DFT results

According to HSE06, Cs6Ge3Br2Cl10 (Cm, no. 8) has a theoretical band gap Eg of 2.34 eV. In experiments on CuBr (cubic, F-43m), the band gap is 2.94 eV (293 K). At the HSE06 level, CuBr (Fm-3m) shows a theoretical band gap Eg of 1.92 eV.